Simulation summary

RuCo3Ge3Si (space group R3), neutral Ru-on-Ge antisite, 32-atom cell, from the pure elements by SevenNet-0 (machine-learned potential) → formation enthalpy 0.85 eV
tetragonal In2PdPtBa (space group No. 129), neutral In-site vacancy (V_In) (4-fold site), 30-atom supercell, elemental reference states by MACE-MPA-0 (machine-learned potential) → formation enthalpy 1.60 eV
Ca2SnBiO6 (space group R3), neutral Bi-on-Ca antisite (site 2 of 2), 30-atom cell, from the pure elements by r²SCAN → formation enthalpy 3.70 eV
tetragonal InRh5Sc4 (space group No. 123), neutral Sc on the Rh site (Sc_Rh) (next to 8 Sc), 40-atom supercell, elemental reference states by HSE (remark: doubtful: it includes the strain energy of another functional's geometry) → formation enthalpy 3.65 eV
orthorhombic Hg2Cd4S5Te (space group No. 21), neutral Cd-site vacancy (V_Cd), 24-atom supercell, elemental reference states by r2SCAN+D4 (remark: doubtful: it includes the strain energy of another functional's geometry) → formation enthalpy 3.74 eV
cubic Sn3Y4 (space group No. 220), neutral Y-site vacancy (V_Y), 28-atom host supercell, Y-rich regime by r2SCAN+SOC (remark: doubtful: it includes the strain energy of another functional's geometry) → formation enthalpy 3.18 eV
rhombohedral Ir2K3O6 (space group No. 148), neutral Ir-site vacancy (V_Ir) (site 2 of 3), 44-atom supercell, elemental reference states by PET-OMat-S (machine-learned potential) → formation enthalpy 2.43 eV
tetragonal InIr2Ti (space group No. 123), neutral N interstitial defect (N_i), 32-atom supercell, elemental reference states by SOGGA11 (remark: doubtful: it includes the strain energy of another functional's geometry) → formation enthalpy 0.30 eV
tetragonal Si11C (space group No. 115), neutral C-site vacancy (V_C), 48-atom host supercell, Si-rich regime by MACE-MPA-0 (machine-learned potential) (remark: doubtful) → formation enthalpy 1.93 eV
trigonal Pt5SSe4Te5 (space group No. 156), neutral Te-site vacancy (V_Te) (site 4 of 5), 45-atom supercell, elemental reference states by r2SCAN+rVV10 → formation enthalpy 1.39 eV
hexagonal SnAlTi4C2 (space group No. 187), neutral Ti on the Sn site (Ti_Sn), 32-atom supercell, elemental reference states by rev-vdW-DF2 (remark: doubtful: it includes the strain energy of another functional's geometry) → formation enthalpy 0.94 eV
orthorhombic Sn2CuAg5 (space group No. 42), neutral Cu-site vacancy (V_Cu), 32-atom supercell, elemental reference states by r²SCAN → formation enthalpy 0.09 eV
Hf5CuSb3 (space group P63/mcm), neutral Hf-on-Sb antisite, 36-atom cell, from the pure elements by HSE (remark: doubtful: it includes the strain energy of another functional's geometry) → formation enthalpy 2.11 eV
orthorhombic Ga4PAsSb2 (space group No. 25), neutral Ga on the P site (Ga_P), 32-atom supercell, elemental reference states by vdW-DF2 (remark: doubtful: it includes the strain energy of another functional's geometry) → formation enthalpy 1.24 eV
tetragonal PdMnP (space group No. 129), neutral Mn-site vacancy (V_Mn), 24-atom supercell, elemental reference states by r²SCAN → formation enthalpy 1.26 eV
TaNb5P6 (space group C2), neutral H interstitial, 36-atom cell, from the pure elements by SOGGA (remark: doubtful: it includes the strain energy of another functional's geometry) → formation enthalpy -0.42 eV
MgCd2Se2Te (space group P3m1), neutral Se-on-Te antisite, 24-atom cell, from the pure elements by GGA-PBEsol → formation enthalpy -0.45 eV
tetragonal Al3In2As4Sb (space group No. 119), neutral Li interstitial defect (Li_i), 30-atom supercell, elemental reference states by MACE-MPA-0+D3(BJ) (machine-learned potential) → formation enthalpy -0.44 eV
hexagonal Al3PdTa2 (space group No. 194), neutral Al-site vacancy (V_Al), 36-atom supercell, elemental reference states by GGA-PBEsol → formation enthalpy 2.82 eV
monoclinic SnSi6Ge7 (space group No. 8), neutral Si-site vacancy (V_Si) (site 4 of 6), 42-atom supercell, elemental reference states by r2SCAN+rVV10+SOC (remark: doubtful: it includes the strain energy of another functional's geometry) → formation enthalpy 2.83 eV
orthorhombic CoPd2Cs2S4 (space group No. 69), neutral Cs-site vacancy (V_Cs), 36-atom supercell, elemental reference states by PET-OMat-S (machine-learned potential) → formation enthalpy 2.09 eV
Ca2Zn3GaGe4 (space group P-4m2), neutral Zn-on-Ge antisite (site 3 of 3), 30-atom cell, from the pure elements by HSE (remark: doubtful: it includes the strain energy of another functional's geometry) → formation enthalpy 0.40 eV
I (space group P2/c), neutral I vacancy (site 2 of 2), 32-atom cell, from the pure elements by HSE06+D3(BJ) (remark: doubtful: it includes the strain energy of another functional's geometry) → formation enthalpy 1.74 eV
cubic Al4ZrHf (space group No. 216), neutral Hf-site vacancy (V_Hf), 24-atom supercell, elemental reference states by r²SCAN → formation enthalpy 2.79 eV
hexagonal AgPd3Ca2 (space group No. 194), neutral Pd-site vacancy (V_Pd), 36-atom supercell, elemental reference states by PET-OMAD-S (machine-learned potential) → formation enthalpy 1.77 eV
trigonal VNaCs2I6 (space group No. 164), neutral Na self-interstitial (Na_i), 30-atom supercell, elemental reference states by r²SCAN (remark: doubtful: the cells may be in different spin or electronic states, so their differences needn't come from the stated change) → formation enthalpy -2.23 eV
tetragonal CuAuNi2 (space group No. 119), neutral Au on the Ni site (Au_Ni) (site 1 of 2), 32-atom supercell, elemental reference states by r²SCAN → formation enthalpy 0.17 eV
tetragonal Ga9AgY2 (space group No. 123), neutral H interstitial defect (H_i), 24-atom supercell, elemental reference states by BEEF-vdW (remark: doubtful: it includes the strain energy of another functional's geometry) → formation enthalpy 0.82 eV
monoclinic In4ScY3N8 (space group No. 8), neutral N-site vacancy (V_N) (next to 4 In and 2 Y), 32-atom supercell, elemental reference states by MS1 (remark: doubtful: it includes the strain energy of another functional's geometry) → formation enthalpy 1.92 eV
FeCoSn4 (space group I422), neutral Sn-on-Fe antisite, 24-atom cell, from the pure elements by GGA-PBEsol → formation enthalpy 1.86 eV
orthorhombic strontium scandate (space group No. 63), neutral Sc-site vacancy (V_Sc), 42-atom supercell, elemental reference states by BLYP (remark: doubtful: it includes the strain energy of another functional's geometry) → formation enthalpy 12.38 eV
hexagonal BiCuBa (space group No. 194), neutral Cu-site vacancy (V_Cu), 24-atom supercell, elemental reference states by MS-B86bl (remark: doubtful: it includes the strain energy of another functional's geometry) → formation enthalpy 0.05 eV